Simulation summary

HfTiSn2Se8 (P-1) / rVV10 / calculated band-gap energy 0.00 eV